Calculations on Hf substituting for V in MgCu2V2O8 (C2/m) (1 in 4) with DFT-HSE06 (remark: not the ground state) yield a cell spin magnetic moment of 3 Bohr magnetons and a largest single-site spin moment (m_max) of 0.721 Bohr magnetons.
With vdW-DF-C09, we obtain for Ca2PtO4 (Pbam) (remark: doubtful) an orientationally averaged effective hole mass (harmonic average) of 2.069 m0.
With DFT-HSE06, we obtain for a neutral S-site vacancy (V_{S}) (6-fold site) in monoclinic ordered PbS0.75Te0.25 (Cm) (32-atom host supercell) a calculated largest spacing between adjacent energy levels near the Fermi level of 0.511 eV and a calculated occupied-unoccupied gap of 0.511 eV.
With DFT-r2SCAN, we obtain for cubic Hf2FeCu (Fm-3m) a lattice constant a of 6.381 Å.
Calculations on a neutral Se-on-Te antisite defect (Se_{Te}) (site 1 of 3) in triclinic Hg6SSe2Te3 (P1) (36-atom cell, chemical potentials of the pure elements) with DFT (LDA) (remark: doubtful: it includes the strain energy of another functional's geometry) yield a ΔE_f of 0.0 eV.
With r²SCAN-L, we obtain for monoclinic Ta2W3Mo2 (C2/m) (remark: doubtful: it includes the strain energy of another functional's geometry) a formation energy per atom of -0.1 eV per atom.
Calculations on the (11-20) face of rhombohedral Ca2NH (R-3m) (3.5 Å thin film) with r²SCAN+rVV10 yield a specific surface energy of 1.1 J/m².
With OFR2, we obtain for the (110) surface of HfNbIn (I4mm) (22.6 Å film) a D(E) averaged from about 0.2 eV below to about 0.2 eV above E_F of 1.259 states/eV per atom.
Calculations on the (101) face of tetragonal Ti4CuBi2 (I4/mcm) (4.4 Å thin film) with DFT-PBEsol yield a specific surface energy of 1.4 J/m².
With DFT-r2SCAN, we obtain for Mg10Zn2Sc (P-1) (far pair) a minimum Zn–Zn separation of 4.930 Å.
Calculations on orthorhombic KH2N (P2_12_12) with PBEsol+D3(BJ) yield a calculated minimum direct band gap of 2.399 eV.
Calculations on P substituting for N (P_{N}) (next to 1 Cr) in monoclinic LaZr2CrN4 (P2_1/m) (1/16 substitution) with r²SCAN+rVV10 yield a D(E) averaged from about 0.4 eV below to about 0.4 eV above E_F of 0.415 states/eV per atom, a spin polarization near the Fermi level of -1.86 %, a cell spin magnetic moment of 7.966 Bohr magnetons and a largest single-site spin moment (m_max) of 1.900 Bohr magnetons.